HSE06+D3(BJ)//r2SCAN+rVV10 predicts that a 6-atom W cluster on α-cristobalite SiO2(101) with 4.9 NH2 per nm² (lowest form found, unreacted with the surface) (remark: the same calculation in r2SCAN+rVV10 missed its lab check; may include a change of the surface itself; rests on an intact structure that is metastable against reacting with the surface; the program warned about an electronic state; the surface is metastable, as it has a lower form) has a per-atom dissociation energy of the supported cluster into isolated adatoms of 3.58 eV, a per-atom atomisation energy of the adsorbed cluster into gas-phase atoms, leaving the clean slab of 4.60 eV and an E_4 + E_2 − E_N (adsorbed clusters, N the total number of atoms) of 5.95 eV.
rev-vdW-DF2 gives Mo(cyclo[CCHCHCHCHCH]) adsorbed on Mo/N-terminated β-Mo2N(001) a minimum Mo(ads)-Mo(surf) bond distance of 2.47 Å, a shortest C-Mo distance (adsorbate C, surface Mo) of 2.17 Å, a longest molybdenum-carbon bond length in the adsorbate of 2.39 Å and a maximum C-C bond length within the adsorbate of 1.45 Å.
HSE06 on r2SCAN geometries gives an O atom (bonded to 3 In and 1 Zn; 3.36 Å from the defect) at an O vacancy holding two H (charge +2; as one H on metal and a hydroxyl; the missing O was bonded to 2 In and 2 Ga; nearest metals Ga at 1.8 Å, In at 2.0 Å, Ga at 2.4 Å, In at 2.6 Å and In at 3.7 Å) in amorphous phase of InGaZnO4 (270 K/ps quench) (remark: such values missed their lab check; a learned potential made the glass; the sign means little, as η is near 1) a ¹⁷O NMR quadrupolar coupling parameter C_Q of 1.81 MHz.
r2SCAN ΔSCF on r2SCAN+rVV10 geometries predicts that a surface N atom (bonded to 3 H and Ga; donating 3 H bonds to N; level with the surface's top heavy atom; one of 3 alike) of GaN(0001), with NH2 on three in four of the top Ga atoms and NH3 on the rest (remark: its lab check passed, but had no case like this; the slab has an unscreened polarization field; the slab's own field lowers the top's lines by roughly 0.2 eV against the substrate's) has a N 1s BE shift from the substrate signal of 2.83 eV and an initial-state contribution to the N 1s core-level shift relative to the substrate peak of 1.23 eV.
scalar-relativistic ωB97M-V predicts that an isolated system of one neutral nitrogen atom and one neutral tellurium atom (lowest electronic state found, relative to the separated-atom limit) (remark: not checked against measurements) has a pair potential V(r) at r = 1 Å of 66.67 eV, a pair potential V(r) at r = 1.1 Å of 40.24 eV, a pair potential V(r) at r = 1.2 Å of 22.90 eV, a pair potential V(r) at r = 1.3 Å of 11.87 eV, a pair potential V(r) at r = 1.4 Å of 5.083 eV and a pair potential V(r) at r = 1.5 Å of 1.080 eV.
transition-state theory on RPBE//r2SCAN+rVV10 predicts that the reaction Cl* + SiMe3* → SiMe3Cl (ligand's removal by a reducing agent's fragment; following SiMe3Cl → SiMe3* + Cl*; the grafted Si is bonded to one Pt of the surface) on uncovered Pt(111) surface (lateral cell area of 1.07 nm²) (remark: not checked against measurements; its electronic state is in doubt) has a base-10 logarithm of the barrier-crossing rate constant in s⁻¹ at 100 °C of -1.8, a base-10 logarithm of the barrier-crossing rate constant in s⁻¹ at 200 °C of 1.2, a base-10 logarithm of the barrier-crossing rate constant in s⁻¹ at 300 °C of 3.2 and a base-10 logarithm of the barrier-crossing rate constant in s⁻¹ at 400 °C of 4.6.
PBE0-D3(BJ) on r2SCAN+rVV10 geometries predicts that the reaction La-O + NH3 → La-NH2 + H-O of one molecule with one La-O bond in vitreous LaAlO3 (at one typical 2.45 Å bond of the attacked LaO6 unit, leaving-group O attached to 1 Al and 3 La, its other bonds at 99°, 112° and 121° to this one) (remark: a learned potential made the glass) has a theoretical E_LUMO − E_HOMO at Γ for the starting cell without the molecule of 5.87 eV and a theoretical zone-centre energy gap of the cell before the neighbouring molecule reacts of 5.91 eV.
HSE06 + Boltzmann transport with a constant mean free path predicts that orthorhombic Ge1 Ni2 P1 in Pbcm (r²SCAN geometry, cell setting with c < b < a) (remark: the same calculation in r2SCAN missed its lab check) has a normal Hall coefficient at 295 K (low field along a, negative for n-type conduction) of 1.29 ×10⁻¹⁰ m³/C, a 295 K ordinary Hall coeff. (low field, B along b, − for electrons, + for holes) of 0.857 ×10⁻¹⁰ m³/C, a low-field ordinary Hall coeff. (295 K, B ∥ c, n-type negative) of -0.943 ×10⁻¹⁰ m³/C and a low-field ordinary Hall constant at 295 K, averaged over field directions (positive if hole-like) of 0.400 ×10⁻¹⁰ m³/C.
r²SCAN predicts that an O atom (bonded to 1 In, 1 Ga and 2 Zn; 3.75 Å from the defect) at interstitial H (charge +1; as a hydroxyl; nearest metals Ga at 2.4 Å, Zn at 2.5 Å, Zn at 2.8 Å, Zn at 2.9 Å and Zn at 2.9 Å) in a-In–Ga–Zn–O with cation ratio In:Ga:Zn = 1:3:2 (remark: such values missed their lab check; a learned potential made the glass) has a ¹⁷O NMR quadrupolar coupling parameter C_Q of 2.83 MHz and a η_Q of 0.41.
PBEsol on r2SCAN geometries gives manganese diffusion by exchange with a vacancy in cubic TiN (titanium nitride) in Fm-3m (occupying the N lattice site, associated with a missing N atom) (remark: not checked against measurements; activation energies built on it missed their lab check) a barrier to long-range 3D migration of 2.44 eV and a maximum saddle-point energy of the dopant-moving jumps, with the lowest dopant–vacancy pair as zero of 0.36 eV.
ωB97X-D3(BJ) predicts that the transition state of the gas-phase oxidative addition Ir(EtCp) + CH3OH → IrH(CH3O)(EtCp) (singlet path) has a r_O–H (breaking bond) of 1.17 Å, a Mayer bond order of the breaking O–H bond of 0.50, an incipient Ir–O bond distance of 2.07 Å, a MBO(Ir···O) for the bond being formed of 0.44, an incipient Ir–H bond distance of 1.75 Å and a MBO(Ir···H) for the bond being formed of 0.51.
ωB97X-D3(BJ) gives gaseous CrBr4⁺ (doublet, cation of: chromium tetrabromide) (remark: a ground state's spin is unsure) a Hirshfeld atomic charge of Cr of 0.47 e, a Hirshfeld charge on each Br atom of 0.13 e, a Hirshfeld spin density on Cr of 1.18 and an unpaired spin population on each bromine from Hirshfeld analysis of -0.04.